Simulation summary

- tetragonal (P42/nmc) ZrO2 with Y on 6.25% of the cation sites and compensating vacancies on 1.56% of the O sites, clamped to the polar phase's (001) plane at -1% biaxial strain, in its own lowest orientation, one quasi-random Zr30Y2O63 cell: HSE06 on r2SCAN+rVV10 geometries (remark: not checked against measurements) highest occupied electronic level measured from that of the polar Pca2_1 film, with energies lined up at the anions -0.12 eV, ΔEC relative to the polar Pca21 film (aligned at the anions) 0.68 eV
- amorphous HfO2 with 6.7 OH groups/nm², surface Hf atom (bonded to 6 O, and to S of the adsorbate; 3.3 Å below the adsorbate-free surface's top heavy atom) beside intact adsorbed PhSH, coverage 0.84 per nm²: r2SCAN on r2SCAN+rVV10 geometries (remark: one small patch, and a learned potential made the glass) Bader atomic charge q(Hf) in the electronic ground state 2.60 e, Bader charge of Hf with the core hole (hole charge included) 2.73 e
- a-In–Ga–Zn–O with cation ratio In:Ga:Zn = 2:3:1, O atom (bonded to 2 In, 1 Ga and 1 Zn at 1.97 to 2.22 Å), defect-free, quenched sample 2: DFT-r2SCAN (remark: such values missed their lab check; a learned potential made the glass) ¹⁷O C_Q -1.76 MHz, EFG asymmetry parameter η 0.54
- clean ruthenium (0001) surface, thiophene adsorbed, 1.01 nm² cell: r2SCAN+rVV10 molecular adsorption energy (negative if bound) -2.95 eV
- amorphous In-Ga-Zn oxide (In:Ga:Zn = 3:1:2), In atom (bonded to 5 O at 2.04 to 2.29 Å), defect-free, quenched sample 2: r2SCAN with semicore states (remark: such values missed their lab check, which had only other elements; a learned potential made the glass) C_Q(¹¹⁵In) 226 MHz
- gaseous Nb(NtBu)Me3: PBE0-D3(BJ) electric dipole moment 0.06 D, HOMO level -7.07 eV, calculated frontier orbital energy gap 6.10 eV, zero-point vibrational energy (ZPVE) 602.4 kJ/mol, standard molar entropy at 298 K 513 J/(mol K), calculated harmonic wavenumber of the strongest IR absorption band 1329 cm-1
- Ruddlesden-Popper form of Ca3Zr2O7, (001) film at -2% biaxial strain, space group Cmc21: DFT-PBEsol (remark: not checked against measurements) lowest zone-centre optical mode frequency (24-atom cell, LO–TO splitting neglected) 79 cm-1, max. optical phonon freq. at Γ (24-atom cell, no NAC) 777 cm-1
- a-In–Ga–Zn–O with cation ratio In:Ga:Zn = 2:2:1, O atom (bonded to 3 In; to 4 In without the defect; 3.84 Å from the defect) at interstitial H (charge +1; as a hydroxyl; nearest metals Ga at 2.4 Å, Zn at 2.5 Å, Ga at 2.5 Å, Ga at 2.8 Å and In at 2.9 Å): LAK on r2SCAN geometries (remark: such values missed their lab check; a learned potential made the glass; includes a lasting rearrangement of the glass) ¹⁷O C_Q 4.29 MHz
- copper dialuminide (#140), jump of one host Al atom into a neighboring Al vacancy, 3.19 Å jump with fractional vector 0.18, -0.5, 0: DFT-r2SCAN (remark: not checked against measurements) migration energy Em 1.05 eV
- a Si dangling bond (backed by two O and one Si) near the interface of SiO2 on Si(001) (model 2), 0.9 Å into the amorphous SiO2 from interface 1, total charge 0, reaction: Si-H → H in one of that atom's back bonds: HISS + transition-state theory with a kT/h prefactor (remark: one path at one site in one model; the bonds that change differ from those named; a lower spin state wasn't relaxed; the same calculation in HSE06 missed its lab check) lg(kf/s⁻¹), ZPE-corrected, at 125 °C -20.4, lg(kf/s⁻¹), ZPE-corrected, at 400 °C -6.6, log10 of the backward rate constant in s⁻¹, including ZPE correction, at 125 °C -4.7, log10 of the backward rate constant in s⁻¹, including ZPE correction, at 400 °C 2.8
- single Ta-for-Ti substitution in the uppermost atomic plane of Ti(0001): rev-vdW-DF2 (remark: this method missed its lab check on pure metals; magnetic, but relaxed without spin) E_sub (Ta replacing Ti, solid Ta and Ti as references) 0.46 eV
- a-InGaZnO4 (cooling rate 3 K/ps), metal with a share of the trapped electrons at an O vacancy (charge 0): LAK ΔSCF on r2SCAN geometries (remark: not checked against measurements; a learned potential made the glass; some sites may ionize in a larger cell; some sites include a lasting rearrangement of the glass) Zn 2p BE shift vs. the defect-free film's Zn mean (average of 11 Zn sites) -0.11 eV, lowest Zn 2p chemical shift from the mean zinc binding energy in the defect-free film (11 sites where the atom is zinc) -0.48 eV, Zn 2p core-level binding energy shift relative to the Zn average in the defect-free film (maximum over 11 sites where the atom is Zn) 0.22 eV, 1σ width of the Zn 2p core-level shift (CLS) distribution for the 11 sites where that species is Zn 0.26 eV